{"compound": "Ru", "space_group": "P6₃/mmc", "system": "ordered Te-for-Ru substitution (1 per 16 Ru sites), neutral Ru₁₅Te supercell, space group P6̄m2, uniaxial tension along [0001], all other stress components relaxed", "method": "r2SCAN", "remark": "run without spin, though a magnetic state lies lower at the highest stress", "lateral strain ε_lat normal to the plane containing the load axis and [21̄1̄0] at 11.2% longitudinal tensile strain [%]": -2.0, "lateral strain ε_lat normal to the plane containing the load axis and [21̄1̄0] at 12.5% longitudinal tensile strain [%]": -2.3, "lateral strain ε_lat normal to the plane containing the load axis and [21̄1̄0] at 15% longitudinal tensile strain [%]": -2.7}
{"compound": "one Ir dopant at a first-layer Cu lattice site of the Cu(110) slab", "method": "rev-vdW-DF2", "remark": "this method missed its lab check on pure metals", "reaction energy ΔE for host + Ir(s) → Ir-substituted host + Cu(s) [eV]": 1.27, "E_segr from a like site at 3.7 Å depth to this site (negative if exothermic) [eV]": 1.03}
{"compound": "aqueous-phase ligand exchange between [ReO₃(OH)(H₂O)] and C₂H₄O₂ yielding [ReO₃(C₂H₄O₂)(OH)] + H₂O", "system": "ligand, in any protonation state: acetate", "method": "r2SCAN-D4/SMD//B3LYP-D4 with no outer waters", "remark": "not checked against measurements, and ωB97M-V/SMD's mean absolute error on binding constants is 9.3 log units", "common logarithm of the reaction equilibrium constant at 25 °C": -1.9}
{"compound": "clean β-Ga₂O₃(010) surface", "system": "C atom (bonded to 3 H and O) of intact adsorbed MeOH, adsorption density 0.73 nm⁻²", "method": "HSE06 ΔSCF on r2SCAN+rVV10 geometries", "remark": "its lab check passed, but had no case like this; the surface is metastable, as it has a lower form", "E_B(C 1s) (adsorbate-free surface E_vac = 0, calibrated to one experimental line) [eV]": 292.68}
{"compound": "reaction AlH(Me-amd)* → AlH* + Me-amd* on Al/Cu-terminated θ-CuAl2(101)", "system": "Me-amd: N,N'-dimethylacetamidinate", "method": "optB88-vdW//rev-vdW-DF2", "remark": "this method puts whole depositions too far uphill", "ΔE_rxn (species adsorbed separately) [eV]": 0.36}
{"compound": "a-In–Ga–Zn–O with cation ratio In:Ga:Zn = 3:2:1", "system": "In atom (bonded to 6 O; 2.65 Å from the defect) at an O vacancy (charge +2; the missing O was bonded to 1 In, 1 Ga and 2 Zn; nearest metals Ga at 2.3 Å, Zn at 2.3 Å, Zn at 2.5 Å, In at 2.6 Å and Zn at 3.1 Å)", "method": "r2SCAN", "remark": "not checked against measurements; a learned potential made the glass; without the cell's charged background, about 0.2 eV higher per unit of positive charge; with the core hole its sign may differ", "initial-state chemical shift of the In 1s binding energy from its mean in the defect-free film [eV]": 0.34, "initial-state In 1s core-level binding energy shift relative to the same atom in the defect-free structure [eV]": 0.35}
{"compound": "interstitial O near the interface of amorphous SiO2 on amorphous InGaZnO4 (model 2)", "system": "1.9 Å into the amorphous SiO2 from interface 2, bonded to 1 O at charge +1, bonded to 1 In + 1 Si at charge -2", "method": "TASK", "remark": "one site in one model; one charge is only metastable; includes a wider rearrangement of the stack; the defect moves or rebonds away from this site; not converged with the cell's size; the same calculation in HSE06 missed its lab check", "E(-1/-2) − E_V, with E_V of amorphous InGaZnO₄ [eV]": -0.17}
{"compound": "polar orthorhombic ZrO₂ (space group Pca2_1) with 3.12% of the cations replaced by Ga and 3.12% by V", "system": "fully relaxed, one Zr₃₀GaVO₆₄ special quasirandom structure (SQS), single-domain, x_1 along the long axis and x_3 along P, with P referenced to fluorite", "method": "HSE06", "remark": "not checked against measurements", "C44 [GPa]": 77, "C55 [GPa]": 58, "C66 [GPa]": 96}